Q: What does PBEsol give for FrMnBr3 [P63/mmc] (remark: not the ground state; doubtful)?
A: The harmonic mean of the directional hole effective masses is 1.141 m_e.